Crystal, Space group, System, Method, Remark, Result
2H-MoS2, P63/mmc, Ca on Mo's site, DD-RSH-CAM, -, transition level above valence band (0/-1) 0.16 eV; transition level below conduction band (0/-1) 1.31 eV
gas-phase dissociation Ni(CO)3(NCMe) → Ni(CO)3 + MeCN, -, NCMe: acetonitrile, r2SCAN-D4//ωB97X-D3(BJ), not checked against measurements, bond dissociation energy at 0 K 0.82 eV
c-[C(CHCH3)CHCHCHCH]* + O* → c-[C(CHCH2)CHCHCHCH]* + OH* on Ni(111), -, -, optB88-vdW//rev-vdW-DF2, not checked against measurements, reaction energy (each species adsorbed separately) 0.13 eV
pseudomorphic Zr/ZrN(100) with a clean substrate surface, -, -, RPBE, the same calculation in r2SCAN+rVV10 missed its lab check on wetting, "energy per atom to add monolayer 1 from the unstrained bulk metal (negative if it wets) 0.15 eV; energy per atom to add monolayer 2 from the unstrained bulk metal -0.03 eV; change in surface energy from the first monolayer, against the bulk metal 0.23 J/m²; binding energy per atom of the first monolayer against free atoms (positive if bound) 5.51 eV"
HCOOH* → HCOO* + H* on Ir(111) precovered with 11.6 F/nm², -, surface cell area 1.03 nm², r2SCAN+rVV10//rev-vdW-DF2, "the same calculation in rev-vdW-DF2 missed its lab check on clean surfaces' barriers; the barrier may be too high, as the path starts above the reactants' lowest state", "activation barrier from the adsorbed reactant 1.03 eV; reverse activation barrier from the separately adsorbed products 1.24 eV; energy of the transition state less that on the clean surface, both relative to the gas -0.48 eV"
"I(ads) on Ti5Si3(0001), Si/Ti-terminated", -, -, r2SCAN+rVV10//rev-vdW-DF2, "the same calculation in rev-vdW-DF2 missed its lab check; run without spin, with rev-vdW-DF2's change with spin added; the program warned about an electronic state", adsorption energy (negative if bound) -4.19 eV; formation energy (against HI(g) and H2(g)) -3.10 eV
AlIn3As4, "P-43m, #215", "ruthenium at an interstitial site, atomically ordered alloy", HSE06, a lower state may be missing; this method missed its lab check on levels, zero phonon line (hole capture at charge 0) 0.67 eV
clean Mo(110) surface, -, "tricarbonyl(cycloheptatriene)molybdenum adsorbed on a full inhibitor layer of 3-hexyne (bound by hexyne → C6H9* + ½ H2; 3.3 per nm²), less one molecule per cell,, 1.54 nm² supercell", r2SCAN+rVV10, -, shortest distance from the molecule's O to the surface's Mo 2.28 Å; height of the precursor's Mo above the undisturbed layer's top heavy atom 1.7 Å; net Bader charge of the adsorbed molecule -0.18 e
O vacancy capturing one H in amorphous In-Ga-O (In:Ga = 2:1), -, mean of the values at the individual sites, r2SCAN + transition-state theory, a learned potential made the glass; not checked against measurements; in r2SCAN it would probably ionise first at some sites, "log10 of the lowest-barrier hop's rate per second (charge +1, from H on metal to a hydroxyl, at 100 °C) -1.9; log10 of the lowest-barrier hop's rate per second (charge +1, from H on metal to a hydroxyl, at 250 °C) 2.3; log10 of the lowest-barrier hop's rate per second (charge +1, from H on metal to a hydroxyl, at 400 °C) 4.8"
Re2C, "P63/mmc, #194", -, RPBE, not checked against measurements, squared Drude plasma energy (along a) 24.1 eV²; squared Drude plasma energy (along c) 58.3 eV²
"bare, unpassivated (110) NiAl", -, "Si atom (in SiH3; bonded to 3 H, and to 2 Ni of the surface) of reacted SiH3Cl (split into SiH3 (on Ni) and Cl (on Al and Ni)), adsorbate coverage of 1.08 per nm²", RPBE ΔSCF on r2SCAN+rVV10 geometries, "its lab check passed, but had no case like this; other products may be lower", "core-level Si 2p3/2 binding energy (from the Fermi level, calibrated to one measured line) 99.72 eV"
InMe3 adsorbed on bare InP(110), -, "coverage 0.68 per nm², reacted: split into InC2H6 (on In and P) and CH3 (on P), 1 In-C bond opened", HSE06-D3//r2SCAN+rVV10, the same calculation in r2SCAN+rVV10 missed its lab check; other products may be lower, reactive adsorption energy from the gas (negative if exothermic) -2.11 eV
gaseous AlCl(NMe2), -, name: chloro(dimethylamido)aluminium, ωB97X-D3(BJ), -, Al-Cl distance 2.118 Å; Al-N distance 1.774 Å; Cl-Al-N angle 117 degrees
cleavage of the Si–O bond by NH3 in water for the Si(OH)2F-OSi(OH)3 cluster model of SiO2, -, "plus 3 explicit H2O, etchant conc. 1 M, proceeding associatively", r2SCAN-D4/SMD//B3LYP-D4, this method missed its lab check, "Gibbs energy barrier at 25 °C (largest rise from the reactants or any minimum reached first) 86.9 kJ/mol; log10 of the Eyring rate per bond in s⁻¹ (25 °C, 1 mol/L of etchant) -2.4"
wurtzite AlN containing 33.3 at.% scandium relative to total cations, -, "(0001)-oriented film at -2% biaxial strain, single Al32Sc16N48 special quasirandom structure, lowest unconstrained polarization-switching path found for 48 formula units", r2SCAN+rVV10, -, volume per cation site (at the transition state) 23.10 Å³; c/a ratio (at the transition state) 1.634; calculated band gap (at the transition state) 3.74 eV
alpha-quartz SiO2, P3221, "Zr migration by the interstitial mechanism, path: the lowest for long-range travel along one line, charge +2", r²SCAN, not checked against measurements, migration barrier 0.42 eV; migration volume (positive if pressure raises the barrier) 6.8 Å³
Mg substituting for Ti with an associated O vacancy at the (100) 180° domain wall in the tetragonal phase of PbTiO3, -, "a and b held at SrTiO3 values, defect charge 0, coordinates (0.5, 0.5, 0.5) and (0.5, 0, 0.5) referred to the paraelectric parent cell, one complex in 65 Å² of wall, propagation under a planar-wall constraint", r2SCAN+rVV10, not checked against measurements, barrier for the wall to step through the defect (easier direction) 0.114 eV; barrier for the wall to step through the defect (harder direction) 0.114 eV; highest overall climb for the wall to pass the defect (easier direction) 0.786 eV; highest overall climb for the wall to pass the defect (harder direction) 0.787 eV; barrier for the same area of wall without the defect 0.317 eV
gas-phase dissociation CH3CO⁺ → CMe + O⁺, -, parent molecule: acetyl radical, ωB97M-V//ωB97X-D3(BJ), not checked against measurements, dissociation energy at 0 K 14.67 eV
"GaN with dual cation substitution by Zn (4.17%) and Ta (2.08%) in the layered-hexagonal (h-BN-type) phase, layers held planar", -, "stress-free, Ga45Zn2TaN48 SQS supercell, one configuration", r2SCAN+rVV10, the same calculation in HSE06 missed its lab check, calculated band gap (counting any defect levels) 1.83 eV
CoSi2, Fm-3m, "fluorite-type structure, in biaxial tension in (100), equal strains in the plane, free along its normal", GGA-PBEsol, -, mean in-plane true stress (at 0.8% biaxial strain) 1.82 GPa; mean in-plane true stress (at 2% biaxial strain) 4.59 GPa; mean in-plane true stress (at 4% biaxial strain) 9.19 GPa; mean in-plane true stress (at 6% biaxial strain) 13.7 GPa; mean in-plane true stress (at 8% biaxial strain) 17.7 GPa; mean in-plane true stress (at 10% biaxial strain) 21.4 GPa
"attack of aqueous HF, accompanied by HCl, that breaks the Si–Si bond of the Si cluster model SiH2(SiH3)-SiH3", -, "3 additional explicit water molecules, 1 M preassociated etchant, direct pathway without adduct formation", LC-ωPBE-D3(BJ)/SMD//B3LYP-D4, this method missed its lab check; a structure keeps a stray imaginary mode, Gibbs energy of the reactant complex relative to the separated reactants (25 °C) 29.0 kJ/mol
clean W(110) surface, -, "reaction Hf(NMe2)4 → Hf(NMe2)3* + NMe2* (Hf(NMe2)4 = tetrakis(dimethylamido)hafnium) at a full inhibitor layer of methanesulfonic acid (bound by MeSO3H → CH3SO3* + ½ H2; 6.1 per nm²), lateral cell area 1.48 nm², under 10 Pa of gas", transition-state theory on optB88-vdW//r2SCAN+rVV10, "not checked against measurements; an inhibitor lifts off the surface, over an unknown barrier; from a constrained structure, not a true saddle; includes a rearrangement of the surface; the inhibitors move aside, over an unknown barrier; with estimated vibrations", log10 of the rate constant of the reaction from the adsorbed state in s⁻¹ (250 °C) -29.7
electron-impact ion-pair formation from gas-phase VF4 giving VF3⁺ and F⁻, -, -, PBE0-D3(BJ)//ωB97X-D3(BJ), not checked against measurements; a structure keeps a stray imaginary mode, thermochemical threshold energy at 0 K 11.44 eV
rutile cell of 8 TiO2 formula units with 1 Ti replaced with Al and 1 H inserted interstitially, -, "lowest-energy arrangement considered, (101) film with in-plane lattice parameters fixed to those of IrO2, SG P1", HSE06 on r2SCAN+rVV10 geometries, not checked against measurements; for one orientation of the dopants, calculated band gap 3.78 eV
reaction Si(CH3)(N(C(CH3)(NCH(CH3)2))(CH(CH3)2))* → iPr-amd* + SiCH3* on Co(0001), -, "iPr-amd: N,N'-diisopropylacetamidinate", r2SCAN+rVV10//rev-vdW-DF2, not checked against measurements, reaction energy (each species adsorbed separately) -0.21 eV
a (111) superlattice of perovskite SrTiO3 and BaZrO3, -, "3 and 1 cation planes in turn, stress-free, space group P1, pseudocubic axes a ≤ b ≤ c", LDA, the same calculation in PBEsol on the r2SCAN+rVV10 structure missed its lab check, optical permittivity along a 5.88; optical permittivity along b 5.90; optical permittivity along c 5.93
rammelsbergite (nickel diarsenide), "Pnnm, #58", "relaxed using the r2SCAN functional, c the shortest axis and b the longest", r2SCAN + SOC + Boltzmann transport with a constant relaxation time, the same calculation in r2SCAN missed its lab check on Hall coefficients for a constant mean free path; the mean Hall coefficient's sign depends on the scattering that is assumed, ordinary weak-field Hall coefficient at 295 K (negative if electron-like) (field along a) 2.42 ×10⁻¹⁰ m³/C; ordinary weak-field Hall coefficient at 295 K (negative if electron-like) (field along b) 1.03 ×10⁻¹⁰ m³/C; ordinary weak-field Hall coefficient at 295 K (negative if electron-like) (field along c) -3.19 ×10⁻¹⁰ m³/C; ordinary weak-field Hall coefficient at 295 K (negative if electron-like) (averaged over directions) 0.087 ×10⁻¹⁰ m³/C
ferroelectric lithium tantalate, "R3c, #161", hydrogen atom occupying an oxygen lattice site, HSE06, this method missed its lab check on levels, zero phonon line (hole capture at charge 0) 5.00 eV; relaxation energy (hole capture at charge 0) 0.97 eV; mean phonon energy (hole capture at charge 0) 90 meV; lower bound on the Huang Rhys factor (hole capture at charge 0) 10.7; classical barrier to nonradiative capture (hole capture at charge 0) 4.19 eV; emission peak if radiative (hole capture at charge 0) 4.03 eV
a-Si3N4 surface bearing 4.3 NH2 groups and 4.3 NH groups per nm², -, "reaction NH2* + ethanedithiol → C2H5S2* + NH3 (ethanedithiol = 1,2-ethanedithiol), 1.16 nm² supercell", r2SCAN+rVV10, its edge-sharing tetrahedra may be unusually reactive; one patch of a glass that a learned potential made; the slab has a lower form, length of the new Si-S bond in the product 2.17 Å
gaseous BFCl2⁺, -, "doublet, cation of: dichlorofluoroborane", ωB97X-D3(BJ), -, B-F distance 1.270 Å; B-Cl distance (center to ligand) 1.758 Å; Cl-B-Cl angle 97 degrees; Cl-B-F angle 131 degrees
Σ41 (540)[001] symmetric tilt grain boundary in rock-salt TiN, -, -, r²SCAN, not checked against measurements; a lower structure may exist, work of separation 2.88 J/m²
Rh, Fm-3m, "Ta migration by the vacancy mechanism, path: the lowest for long-range travel, on Rh's site, paired with a vacancy of Rh", RPBE, a rival form or path lies close; the same calculation in PBEsol missed its lab check, lowest principal value of the saddle's elastic dipole less the ground state's orientation average (positive if it expands the crystal) -1.4 eV; middle principal value of the saddle's elastic dipole less the ground state's orientation average (positive if it expands the crystal) 2.8 eV; highest principal value of the saddle's elastic dipole less the ground state's orientation average (positive if it expands the crystal) 12.6 eV